Task: estimate the r²SCAN result for NiIrPt2 (Cmmm).
Answer: Ni–Ir nearest-neighbor distance 2.70 angstrom and shortest Pt–Pt bond length 2.70 angstrom

Task: estimate the r²SCAN result for MgCo2Ga2 (P4/m).
Answer: bulk modulus 116 GPa